{"compound": "β-phase Si₃N₄(0001) at coverages of 6.0 NH₂ nm⁻² and 6.0 NH nm⁻²", "system": "reaction N-Zr(NEtMe)3* + N2H4 → N-Zr(NEtMe)2(NHNH2)* + HNEtMe (co-reactant's ligand exchange; following N-H* + Zr(NEtMe)4 → N-Zr(NEtMe)3* + HNEtMe; the grafted Zr is bonded to one NH and one NH2 of the surface), periodic cell with a 1.50 nm² cross section", "method": "transition-state theory on rev-vdW-DF2//r2SCAN+rVV10", "remark": "r2SCAN+rVV10 missed its lab check on barriers", "log10 k for the surface reaction of the adsorbed reactant (k in s⁻¹, 100 °C)": -1.2, "log10 k for the surface reaction of the adsorbed reactant (k in s⁻¹, 200 °C)": 1.8, "log10 k for the surface reaction of the adsorbed reactant (k in s⁻¹, 300 °C)": 3.7, "log10 k for the surface reaction of the adsorbed reactant (k in s⁻¹, 400 °C)": 5.1}
{"compound": "hydroxylated α-cristobalite SiO₂(101) with 4.9 single silanols per nm²", "system": "reaction O-Fe(C5H5)* + H2O + H2O → O-Fe(OH)* + CpH + H2O (co-reactant's ligand exchange; following O-H* + FeCp2 → O-Fe(C5H5)* + CpH; the grafted Fe is bonded to one O and one OH of the surface), 1.63 nm² slab cell", "method": "transition-state theory on rev-vdW-DF2//r2SCAN+rVV10", "remark": "r2SCAN+rVV10 missed its lab check on barriers; the products lie above the transition state", "log10 k (s⁻¹) for barrier crossing from the adsorbed state, 100 °C": 0.6, "log10 k (s⁻¹) for barrier crossing from the adsorbed state, 200 °C": 3.0, "log10 k (s⁻¹) for barrier crossing from the adsorbed state, 300 °C": 4.6, "log10 k (s⁻¹) for barrier crossing from the adsorbed state, 400 °C": 5.7}
{"compound": "adsorbate-free Ta(110)", "system": "reaction C5H5* + H* → CpH (ligand's removal by adsorbed hydrogen; following CpH → C5H5* + H*), 1.23 nm² slab cell", "method": "transition-state theory on r2SCAN+rVV10", "remark": "not checked against measurements; the products lie above the transition state", "log10 k (k in s⁻¹) at 100 °C": -2.4, "log10 k (k in s⁻¹) at 200 °C": 0.9, "log10 k (k in s⁻¹) at 300 °C": 3.1, "log10 k (k in s⁻¹) at 400 °C": 4.6}
{"compound": "Ge(100)-(2×1), with one SH and one H on each dimer, and every SH on the same side of the row", "system": "etch step (*Ge)2(*GeH)Ge(SH) + HF(g) + HF(g) → (*Ge)2(*GeH)GeF + HF(g) + H2S(g) (HF replacing SH, with a second HF as the proton's relay), at a site where one Ge atom starts bonded to S at 2.26, Ge at 2.45, Ge at 2.46, Ge at 2.50 Å, 1.28 nm² cell", "method": "transition-state theory on ωB97M-V//r2SCAN+rVV10 with a CCSD(T) cluster correction", "remark": "r2SCAN+rVV10 missed its lab check on barriers", "log10 k (k in s⁻¹) at 25 °C, starting from the adsorbed state": -8.3, "log10 k (k in s⁻¹) at 250 °C, starting from the adsorbed state": 0.4, "log10 k (k in s⁻¹) at 600 °C, starting from the adsorbed state": 5.1}
{"compound": "hydroxylated (0001) surface of hexagonal La₂O₃ with 10.0 OH groups per nm²", "system": "reaction O-Ta(NMe2)4* + H2O → O-Ta(NMe2)3(OH)* + HNMe2 (co-reactant's ligand exchange; following O-H* + Ta(NMe2)5 → O-Ta(NMe2)4* + HNMe2; the grafted Ta is bonded to one O of the surface), 1.20 nm² slab cell", "method": "transition-state theory on HSE06-D3(BJ)//r2SCAN+rVV10", "remark": "r2SCAN+rVV10 missed its lab check on barriers; a higher saddle may lie on the way; the barrier may be largely the molecule's release from another site", "log10 k (s⁻¹) for barrier crossing from the adsorbed state, 300 °C": 5.1, "log10 k (s⁻¹) for barrier crossing from the adsorbed state, 400 °C": 6.3}
{"compound": "H-precovered InN(0001), reaction site excepted", "system": "reaction CH3* + H* → CH2* + H2(g) (elimination from an adsorbed fragment; the group's H leaves with the other site's H) at two neighbouring top atoms (In-CH3 and In-H), H adatoms at 0.75 per surface atom, 1.30 nm² cell", "method": "transition-state theory on RPBE//r2SCAN+rVV10", "remark": "not checked against measurements", "log10 k (k in s⁻¹) at 400 °C": -4.8, "log10 k (k in s⁻¹) at 550 °C": -1.9, "log10 k (k in s⁻¹) at 700 °C": 0.1}
{"compound": "hydrogen-passivated (2×1) reconstruction of the germanium (001) surface, outside the reaction site", "system": "reaction CH3* + H* → CH4(g) (recombinative desorption) at neighbouring atoms of two dimers in one row (Ge-CH3 and Sn-H), 2.56 nm² slab cell", "method": "transition-state theory on r2SCAN+rVV10", "remark": "this method missed its lab check on barriers", "log10 k (k in s⁻¹) at 300 °C": -6.1, "log10 k (k in s⁻¹) at 400 °C": -3.2, "log10 k (k in s⁻¹) at 500 °C": -1.1}
{"compound": "AlN(101̄0), otherwise clean", "system": "reaction OH* → O* + H* (decomposition of an adsorbed fragment; the group's H moves to a surface N atom that is three or more bonds from its site, and its O atom bonds to a surface Al atom that is two bonds from its site) at two bonded surface atoms (Al-OH and N-H), periodic cell with a 1.23 nm² cross section", "method": "transition-state theory on HSE06-D3(BJ)//r2SCAN+rVV10", "remark": "r2SCAN+rVV10 missed its lab check on barriers", "log₁₀ k at 1100 °C (barrier crossing, k in s⁻¹)": 7.6, "log₁₀ k at 1350 °C (barrier crossing, k in s⁻¹)": 8.3, "log₁₀ k at 1600 °C (barrier crossing, k in s⁻¹)": 8.8}
{"compound": "clean InP(110)", "system": "reaction Te (adatom) + P (top layer) → Te (top layer) + P (adatom) (an adatom's exchange into the top layer), 1.47 nm² cell", "method": "transition-state theory on r2SCAN+rVV10", "remark": "not checked against measurements", "log10 k (k in s⁻¹) at 400 °C": 5.0, "log10 k (k in s⁻¹) at 550 °C": 6.5, "log10 k (k in s⁻¹) at 700 °C": 7.4}
{"compound": "Si(100)-(2×1), with one H on each dimer atom", "system": "reaction Si-H* + BMe3 → Si-BMe2* + CH4 (ligand exchange on a hydrogen-ended surface), 1.18 nm² cell", "method": "transition-state theory on rev-vdW-DF2//r2SCAN+rVV10", "remark": "not checked against measurements", "log10 k for the surface reaction of the adsorbed reactant (k in s⁻¹, 300 °C)": 2.2, "log10 k for the surface reaction of the adsorbed reactant (k in s⁻¹, 400 °C)": 3.4}
{"compound": "hydroxylated bixbyite Y₂O₃(111) (3.1 bridging OH nm⁻²)", "system": "reaction O-H* + O-Y(C5H5)2* → (O)2Y(C5H5)* + CpH (later ligand exchange; following O-H* + YCp3 → O-Y(C5H5)2* + CpH; the grafted Y is bonded to one O and one OH of the surface), 1.94 nm² slab cell", "method": "transition-state theory on ωB97M-V//r2SCAN+rVV10", "remark": "r2SCAN+rVV10 missed its lab check on barriers", "log10 k (k in s⁻¹) at 100 °C": -14.0, "log10 k (k in s⁻¹) at 200 °C": -8.3, "log10 k (k in s⁻¹) at 300 °C": -4.6, "log10 k (k in s⁻¹) at 400 °C": -2.0}
{"compound": "Al₀.₅Ga₀.₅N(0001) surface, elsewhere covered by H", "system": "reaction CH3* + H* → CH4(g) (recombinative desorption) at two neighbouring top atoms (Ga-CH3 and Ga-H), 3/4-monolayer H on the top-layer atoms, 1.02 nm² in-plane cell", "method": "transition-state theory on HSE06-D3(BJ)//r2SCAN+rVV10", "remark": "r2SCAN+rVV10 missed its lab check on barriers; one random arrangement of the alloy", "log₁₀ k at 700 °C (barrier crossing, k in s⁻¹)": 0.2, "log₁₀ k at 900 °C (barrier crossing, k in s⁻¹)": 2.4, "log₁₀ k at 1100 °C (barrier crossing, k in s⁻¹)": 4.0}